Computed values

- NiCo3Ge3Si (R3): PET-OMat-S (machine-learned potential) G_VRH 73.08 GPa, Hill Young's modulus E_H 190.7 GPa, elastic tensor component C11 269.6 GPa, elastic tensor component C12 112.3 GPa, elastic tensor component C13 103.8 GPa, elastic tensor component C33 287.2 GPa
- LaScRh2Te2 (P-4m2): PET-OMat-S (machine-learned potential) G_VRH 40.18 GPa, Hill Young's modulus E_H 105.2 GPa, elastic tensor component C11 150.6 GPa, elastic tensor component C12 69.00 GPa, elastic tensor component C13 57.24 GPa, elastic tensor component C33 160.9 GPa
- Mg2La2Sb2P (I4/mmm): MACE-MPA-0 (machine-learned potential) G_VRH 32.52 GPa, Hill Young's modulus E_H 80.88 GPa, elastic tensor component C11 112.7 GPa, elastic tensor component C12 34.38 GPa, elastic tensor component C13 16.59 GPa, elastic tensor component C33 113.7 GPa
- Cd4SSe3 (P3m1): PBEsol G_VRH 15.23 GPa, Hill Young's modulus E_H 41.77 GPa, elastic tensor component C11 75.48 GPa, elastic tensor component C12 46.20 GPa, elastic tensor component C13 39.63 GPa
- CoNi3 (I4/mmm): EAM (force field) G_VRH 79.60 GPa, Hill Young's modulus E_H 208.1 GPa, elastic tensor component C11 238.0 GPa, elastic tensor component C12 150.8 GPa, elastic tensor component C13 150.2 GPa, elastic tensor component C33 237.3 GPa
- BaZn2As2 (P-3m1): PET-OMAD-S (machine-learned potential) G_VRH 29.97 GPa, Hill Young's modulus E_H 75.40 GPa, elastic tensor component C11 99.11 GPa, elastic tensor component C12 22.37 GPa, elastic tensor component C13 30.52 GPa, elastic tensor component C33 102.8 GPa
- W3Ru2Ni (P4/mmm): PET-OMat-S (machine-learned potential) G_VRH 109.8 GPa, Hill Young's modulus E_H 289.9 GPa, elastic tensor component C11 472.1 GPa, elastic tensor component C12 119.3 GPa, elastic tensor component C13 220.4 GPa, elastic tensor component C33 359.9 GPa
- Fe3Rh2 (P4/mmm): MACE-MPA-0 (machine-learned potential) G_VRH 73.83 GPa, Hill Young's modulus E_H 197.1 GPa, elastic tensor component C11 253.3 GPa, elastic tensor component C12 154.7 GPa, elastic tensor component C13 182.2 GPa, elastic tensor component C33 249.6 GPa
- MgNi2O3 (C2/c): MACE-MPA-0 (machine-learned potential) (remark: not the ground state) G_VRH 97.80 GPa, Hill Young's modulus E_H 244.3 GPa, frequency of the highest optical mode at Γ in the computed cell 473.0 cm-1, energy relative to the ordered Immm structure -6.909 meV atom⁻¹, polycrystalline Poisson's ratio ν (Hill average) 0.249, longitudinal wave velocity of the polycrystalline aggregate 7.329 km s⁻¹
- Fe3Ir13 (Amm2): PET-OMat-S (machine-learned potential) G_VRH 176.1 GPa, Hill Young's modulus E_H 365.2 GPa, polycrystalline Poisson's ratio ν (Hill average) 0.037, longitudinal wave velocity of the polycrystalline aggregate 4.312 km s⁻¹, transverse wave speed c_T in a polycrystalline solid 2.990 km s⁻¹, Debye temperature from elastic constants 401.2 K
- silver(I) perrhenate (I41cd): PBEsol G_VRH 7.15 GPa, Hill Young's modulus E_H 19.85 GPa, elastic tensor component C11 32.75 GPa, elastic tensor component C12 17.55 GPa, elastic tensor component C13 34.53 GPa
- Mg2In2S3Te2 (P-3m1): MACE-MPA-0+D3(BJ) (machine-learned potential) G_VRH 16.12 GPa, Hill Young's modulus E_H 41.72 GPa, elastic tensor component C11 63.69 GPa, elastic tensor component C12 27.67 GPa, elastic tensor component C13 13.23 GPa, elastic tensor component C33 68.27 GPa
- CsAgCdS2 (P2/c): PET-OMAD-S (machine-learned potential) G_VRH 8.55 GPa, Hill Young's modulus E_H 22.47 GPa, polycrystalline Poisson's ratio ν (Hill average) 0.314, longitudinal wave velocity of the polycrystalline aggregate 2.491 km s⁻¹, transverse wave speed c_T in a polycrystalline solid 1.298 km s⁻¹, Debye temperature from elastic constants 143.6 K
- Ir7In (Fm-3m), keeping the Pt7In lattice: PBEsol G_VRH 144.5 GPa, Hill Young's modulus E_H 363.2 GPa, elastic tensor component C11 400.2 GPa, elastic tensor component C12 173.4 GPa, elastic tensor component C44 169.9 GPa, polycrystalline Poisson's ratio ν (Hill average) 0.257
- MgCdHg2Se4 (I-42m): SevenNet-0 (machine-learned potential) G_VRH 12.61 GPa, Hill Young's modulus E_H 34.51 GPa, elastic tensor component C11 54.14 GPa, elastic tensor component C12 38.75 GPa, elastic tensor component C13 38.65 GPa, elastic tensor component C33 53.14 GPa
- Cd3NbAu4 (P4/mmm): PET-MAD-S 1.6 (machine-learned potential) G_VRH 21.26 GPa, Hill Young's modulus E_H 59.94 GPa, elastic tensor component C11 136.4 GPa, elastic tensor component C12 94.80 GPa, elastic tensor component C13 103.7 GPa, elastic tensor component C33 117.8 GPa
- La2MnPd3P4 (P-4m2): HSE06 (remark: not the ground state; doubtful) G_VRH 46.51 GPa, Hill Young's modulus E_H 122.9 GPa, elastic tensor component C11 181.1 GPa, elastic tensor component C12 83.14 GPa, elastic tensor component C13 84.05 GPa, elastic tensor component C33 168.5 GPa
- CuHgInTe3 (Cm): r2SCAN G_VRH 18.41 GPa, Hill Young's modulus E_H 48.63 GPa, polycrystalline Poisson's ratio ν (Hill average) 0.321, longitudinal wave velocity of the polycrystalline aggregate 3.253 km s⁻¹, transverse wave speed c_T in a polycrystalline solid 1.671 km s⁻¹, Debye temperature from elastic constants 175.5 K
- FeBi2PbO6 (R3), R3 configuration, 29% heteroatomic pairs: PET-OMat-S (machine-learned potential) G_VRH 30.63 GPa, Hill Young's modulus E_H 82.35 GPa, elastic tensor component C11 163.1 GPa, elastic tensor component C12 103.1 GPa, elastic tensor component C13 53.80 GPa, elastic tensor component C33 98.55 GPa
- In4SnSb2Se (I-42m): r2SCAN G_VRH 19.95 GPa, Hill Young's modulus E_H 51.63 GPa, elastic tensor component C11 58.68 GPa, elastic tensor component C12 33.95 GPa, elastic tensor component C13 32.69 GPa, elastic tensor component C33 59.84 GPa
- TiNb3Co7Al (R3m): PET-OMat-S (machine-learned potential) G_VRH 101.8 GPa, Hill Young's modulus E_H 259.0 GPa, elastic tensor component C11 346.0 GPa, elastic tensor component C12 115.1 GPa, elastic tensor component C13 111.8 GPa, elastic tensor component C33 333.3 GPa
- Cs2LuScSe4 (R-3m): SevenNet-0 (machine-learned potential) G_VRH 18.51 GPa, Hill Young's modulus E_H 47.41 GPa, elastic tensor component C11 61.55 GPa, elastic tensor component C12 21.76 GPa, elastic tensor component C13 22.34 GPa, elastic tensor component C33 68.44 GPa
- Sc2GeTe (P-3m1): MACE-MPA-0 (machine-learned potential) G_VRH 31.25 GPa, Hill Young's modulus E_H 80.27 GPa, frequency of the highest optical mode at Γ in the computed cell 219.6 cm-1, energy relative to the ordered P63/mmc structure 133.9 meV atom⁻¹, polycrystalline Poisson's ratio ν (Hill average) 0.284, longitudinal wave velocity of the polycrystalline aggregate 4.508 km s⁻¹
- MgGa2Te4 (Ama2): MACE-MPA-0 (machine-learned potential) G_VRH 13.16 GPa, Hill Young's modulus E_H 33.84 GPa, polycrystalline Poisson's ratio ν (Hill average) 0.286, longitudinal wave velocity of the polycrystalline aggregate 3.035 km s⁻¹, transverse wave speed c_T in a polycrystalline solid 1.662 km s⁻¹, Debye temperature from elastic constants 171.0 K